Task: estimate the DFT (r2SCAN) result for a Zn atom (neighbours O at 1.94, 1.94, 1.99 and 2.03 Å; nearest metal Ga at 2.93 Å) in gallium zinc oxide (amorphous, 2 Ga per 1 Zn) (pristine, quenched model 3) (remark: not checked against measurements; a learned potential made the glass).
Answer: Zn 1s binding energy shift without final-state effects, relative to the Zn average in the defect-free film -0.24 eV

Task: estimate the DFT (r2SCAN) result for a Zn atom (bonded to 4 O; 2.45 Å from the defect) at interstitial H (charge -1; as a hydroxyl; nearest metals Zn at 2.4 Å, Zn at 2.5 Å, Zn at 2.6 Å, Zn at 2.6 Å and Ga at 3.2 Å) in gallium zinc oxide (amorphous, 1 Ga per 2 Zn) (remark: not checked against measurements; a learned potential made the glass; metals trap two of the electrons, and in HSE06 such forms are almost never as stable as charge +1; includes a lasting rearrangement of the glass; without the cell's charged background, about 0.2 eV higher per unit of positive charge; with the core hole its sign may differ).
Answer: Zn 1s binding energy shift without final-state effects, relative to the Zn average in the defect-free film 0.30 eV and Zn 1s binding energy shift without final-state effects, relative to the same atom in the absence of the defect 0.05 eV

Task: estimate the DFT (r2SCAN) result for a Zn atom (bonded to 4 O; 3.90 Å from the defect) at an O vacancy with one H 4.2 Å away (charge -1; as H on metal; the missing O was bonded to 2 In and 2 Zn; the metals nearest to the vacant site are In at 1.6 Å, Zn at 2.0 Å, Zn at 2.5 Å, In at 3.1 Å and Zn at 3.3 Å) in amorphous In-Zn oxide (In:Zn = 1:2) (remark: not checked against measurements; a learned potential made the glass; it may ionize in a larger cell; metals trap two of the electrons, and in HSE06 such forms are almost never as stable as charge +1; without the cell's charged background, about 0.2 eV higher per unit of positive charge; with the core hole its sign may differ).
Answer: Zn 1s binding energy shift without final-state effects, relative to the Zn average in the defect-free film 0.11 eV and Zn 1s binding energy shift without final-state effects, relative to the same atom in the absence of the defect 0.09 eV

Task: estimate the DFT (r2SCAN) result for a Zn atom (bonded to 4 O; 3.50 Å from the defect) at an O vacancy holding one H (charge -1; as H on metal; the missing O was bonded to 4 Zn; nearest metals Zn at 1.7 Å, Zn at 1.8 Å, Zn at 1.9 Å, Zn at 2.1 Å and Zn at 3.2 Å) in indium zinc oxide (amorphous, 1 In per 5 Zn) (remark: not checked against measurements; a learned potential made the glass; it may ionize in a larger cell; metals trap two of the electrons, and in HSE06 such forms are almost never as stable as charge +1; without the cell's charged background, about 0.2 eV higher per unit of positive charge; with the core hole its sign may differ).
Answer: Zn 1s binding energy shift without final-state effects, relative to the Zn average in the defect-free film -0.14 eV and Zn 1s binding energy shift without final-state effects, relative to the same atom in the absence of the defect -0.01 eV

Task: estimate the DFT (r2SCAN) result for a Zn atom (bonded to 4 O; 3.75 Å from the defect) at an O vacancy (charge +2; the missing O was bonded to 1 In and 2 Zn; nearest metals Zn at 2.0 Å, In at 2.2 Å, Zn at 2.4 Å, Ga at 2.7 Å and Ga at 2.7 Å) in glassy InGaZnO4 (remark: not checked against measurements; a learned potential made the glass; without the cell's charged background, about 0.2 eV higher per unit of positive charge; with the core hole its sign may differ).
Answer: Zn 1s binding energy shift without final-state effects, relative to the Zn average in the defect-free film -0.06 eV and Zn 1s binding energy shift without final-state effects, relative to the same atom in the absence of the defect -0.17 eV

Q: What does DFT (r2SCAN) give for a Zn atom (bonded to 4 O; 2.31 Å from the defect) at an O vacancy holding one H (charge -1; as H on metal; the missing O was bonded to 2 In and 1 Ga; nearest metals Ga at 1.6 Å, In at 1.6 Å, In at 2.8 Å, Ga at 3.2 Å and Zn at 3.5 Å) in amorphous In-Ga-Zn-O (In:Ga:Zn = 2:1:2) (remark: not checked against measurements; a learned potential made the glass; it may ionize in a larger cell; metals trap two of the electrons, and in HSE06 such forms are almost never as stable as charge +1; without the cell's charged background, about 0.2 eV higher per unit of positive charge; with the core hole its sign may differ)?
A: The Zn 1s binding energy shift without final-state effects, relative to the Zn average in the defect-free film is 0.03 eV and the Zn 1s binding energy shift without final-state effects, relative to the same atom in the absence of the defect is 0.36 eV.

Task: estimate the DFT (r2SCAN) result for a Zn atom (bonded to 4 O and 1 H; to 4 O without the defect; 1.78 Å from the defect) at interstitial H (charge -1; as H on metal; nearest metals Ga at 1.6 Å, Zn at 1.8 Å, Ga at 3.1 Å, In at 3.2 Å and Ga at 3.3 Å) in amorphous In-Ga-Zn-O (In:Ga:Zn = 1:3:2) (remark: not checked against measurements; a learned potential made the glass; usually not the lowest form at this charge; without the cell's charged background, about 0.2 eV higher per unit of positive charge; with the core hole its sign may differ).
Answer: Zn 1s binding energy shift without final-state effects, relative to the Zn average in the defect-free film 0.27 eV and Zn 1s binding energy shift without final-state effects, relative to the same atom in the absence of the defect 0.38 eV

Q: What does DFT (r2SCAN) give for a Zn atom (neighbours O at 1.97, 2.02 and 2.10 Å; H at 1.68 Å; nearest metal Ga at 3.01 Å; 1.68 Å from the defect) at interstitial H (charge -1; as H on metal; nearest metals Zn at 1.7 Å, Ga at 1.9 Å, Ga at 2.8 Å, In at 2.8 Å and Zn at 2.9 Å) in amorphous In-Ga-Zn-O (In:Ga:Zn = 1:3:6) (remark: not checked against measurements; a learned potential made the glass; usually not the lowest form at this charge; without the cell's charged background, about 0.2 eV higher per unit of positive charge; with the core hole its sign may differ)?
A: The Zn 1s binding energy shift without final-state effects, relative to the Zn average in the defect-free film is 0.34 eV and the Zn 1s binding energy shift without final-state effects, relative to the same atom in the absence of the defect is 0.11 eV.

Q: What does DFT (r2SCAN) give for a Zn atom (bonded to 4 O; 3.87 Å from the defect) at an O vacancy (charge +2; the missing O was bonded to 2 In and 2 Zn; nearest metals Zn at 2.2 Å, Zn at 2.2 Å, Ga at 2.7 Å, In at 2.8 Å and In at 2.9 Å) in amorphous In-Ga-Zn oxide (In:Ga:Zn = 1:1:4) (remark: not checked against measurements; a learned potential made the glass; without the cell's charged background, about 0.2 eV higher per unit of positive charge; with the core hole its sign may differ)?
A: The Zn 1s binding energy shift without final-state effects, relative to the Zn average in the defect-free film is -0.05 eV and the Zn 1s binding energy shift without final-state effects, relative to the same atom in the absence of the defect is 0.08 eV.

Q: What does DFT (r2SCAN) give for a Zn atom (bonded to 5 O; 3.69 Å from the defect) at interstitial H (charge -1; as a hydroxyl; nearest metals In at 2.4 Å, Zn at 2.4 Å, In at 2.5 Å, Ga at 2.6 Å and In at 3.1 Å) in amorphous In-Ga-Zn oxide (In:Ga:Zn = 3:2:1) (remark: not checked against measurements; a learned potential made the glass; metals trap two of the electrons, and in HSE06 such forms are almost never as stable as charge +1; without the cell's charged background, about 0.2 eV higher per unit of positive charge; with the core hole its sign may differ)?
A: The Zn 1s binding energy shift without final-state effects, relative to the Zn average in the defect-free film is -0.12 eV and the Zn 1s binding energy shift without final-state effects, relative to the same atom in the absence of the defect is 0.18 eV.

Q: What does DFT (r2SCAN) give for a Zn atom (bonded to 4 O; 3.33 Å from the defect) at interstitial H (charge +1; as a hydroxyl; nearest metals In at 2.6 Å, Ga at 2.6 Å, In at 2.7 Å, In at 3.1 Å and In at 3.2 Å) in amorphous In-Ga-Zn-O (In:Ga:Zn = 2:1:3) (remark: not checked against measurements; a learned potential made the glass; includes a lasting rearrangement of the glass; without the cell's charged background, about 0.2 eV higher per unit of positive charge; with the core hole its sign may differ)?
A: The Zn 1s binding energy shift without final-state effects, relative to the Zn average in the defect-free film is 0.38 eV and the Zn 1s binding energy shift without final-state effects, relative to the same atom in the absence of the defect is 0.23 eV.

Q: What does DFT (r2SCAN) give for a Zn atom (bonded to 5 O; 3.77 Å from the defect) at an O vacancy with one H 3.7 Å away (charge +1; as H on metal; the missing O was bonded to 3 In and 1 Zn; the metals nearest to the vacant site are Zn at 1.6 Å, In at 2.1 Å, In at 2.6 Å, Zn at 3.0 Å and In at 3.0 Å) in amorphous In-Ga-Zn-O (In:Ga:Zn = 5:1:3) (remark: not checked against measurements; a learned potential made the glass; without the cell's charged background, about 0.2 eV higher per unit of positive charge; with the core hole its sign may differ)?
A: The Zn 1s binding energy shift without final-state effects, relative to the Zn average in the defect-free film is -0.44 eV and the Zn 1s binding energy shift without final-state effects, relative to the same atom in the absence of the defect is -0.13 eV.